DFT results

rhombohedral Am₆ReO₁₂ [R-3, #148] by r2SCAN => magnetisation 1.56 T, spin polarisation at Fermi level 100 %
orthorhombic Mo₄BeB₃ [Pmm2, #25] by r2SCAN => mean Bader charge (Mo) 0.49 e, mean Bader charge (Be) 1.30 e, mean Bader charge (B) -1.08 e
tetragonal La₂Au₄Zn₃Al [P-4m2, #115] by r2SCAN => states at the Fermi level per eV per atom of its element (La 5d) 1.36, states at the Fermi level per eV per atom of its element (La 4f) 0.13, states at the Fermi level per eV per atom of its element (Au 5d) 0.075, states at the Fermi level per eV per atom of its element (Zn 3d) 0.011, states at the Fermi level per eV per atom of its element (Al 3p) 0.65
Pd2TaAl [P4/mmm] by r2SCAN => interband ε2 (3 eV) 8.5, interband ε2 (5 eV) 11
monoclinic C₁₄H₁₀CoN₈O₂ [C2/m, #12] by HSE06 => calculated band gap 3.84 eV
tetragonal Y₂CdGe₂ [P4/mbm, #127] by r2SCAN => mean Bader basin volume (Y) 16.7 Å³, mean Bader basin volume (Cd) 26.1 Å³, mean Bader basin volume (Ge) 26.1 Å³
monoclinic C₁₈H₁₈O₅ [C2, #5] by r2SCAN+rVV10 => formation energy -0.23 eV per atom
tetragonal ordered FeGa₀.₅Al₀.₅ [P4/mmm, #123] by r2SCAN => magnetic moment 0.00 μB per atom
monoclinic CaZrSiO₅ [C2/c, #15] by r2SCAN => formation energy -3.43 eV per atom
orthorhombic ZnInCrSe₄ [Imma, #74] by r2SCAN => calculated band gap 1.06 eV
monoclinic Li₆Ge₂O₇ [P2₁/c, #14] by r2SCAN => electron mass (at 15° from [10−1]) 0.55 m_e, electron mass (along b) 0.56 m_e, electron mass (at 25° from [101]) 0.60 m_e
monoclinic CaMg₃GeN₄ [Cm, #8] by r2SCAN => elastic constant (C11) 198 GPa, elastic constant (C12) 67.6 GPa, elastic constant (C13) 91.0 GPa, elastic constant (C22) 253 GPa, elastic constant (C23) 56.9 GPa, elastic constant (C33) 201 GPa
CrNiB3 [Cmcm] by r2SCAN => quadrupole coupling size (Ni) 13.6 MHz, highest NQR line (Ni) 7.11 MHz
BaTeS2 [Imm2] by r2SCAN+rVV10 => elastic constant (C11) 46.4 GPa, elastic constant (C12) 22.3 GPa, elastic constant (C13) 30.0 GPa, elastic constant (C22) 64.9 GPa, elastic constant (C23) 13.3 GPa, elastic constant (C33) 29.0 GPa
orthorhombic VRhPd₂ [Pmmn, #59] by r2SCAN => volume 14.1 Å³ per atom
trigonal NaCaInBr₆ [P-31c, #163] by HSE06 => calculated band gap 3.77 eV